At the DD-r2SCANH level, an In substitutional on Sr (In_Sr) in double perovskite strontium aluminum niobate (1 of 8 replaced) (remark: doubtful) shows a theoretical widest gap near the Fermi level of 2.062 eV.

According to r2SCAN+rVV10, an InNi2Y(10-10) slab (space group #194) (7.5 Å thick film) has a density of states within about 0.2 eV of the Fermi level of 0.677 states/eV per atom.